- Zr2B in #160: r²SCAN Bader partial charge averaged over Zr sites 0.50 e, Bader partial charge averaged over B sites -0.95 e
- RaMnCl5 in #9: r2SCAN+U+rVV10 Bader partial charge averaged over Ra sites 1.69 e, Bader partial charge averaged over Mn sites 1.58 e, Bader partial charge averaged over Cl sites -0.66 e
- SrY12Ni6 in Im-3: r²SCAN Bader partial charge averaged over Sr sites 0.69 e, Bader partial charge averaged over Y sites 0.93 e, Bader partial charge averaged over Ni sites -1.99 e
- YSc3Rh in #59: r²SCAN Bader partial charge averaged over Y sites 1.06 e, Bader partial charge averaged over Sc sites 0.71 e, Bader partial charge averaged over Rh sites -3.19 e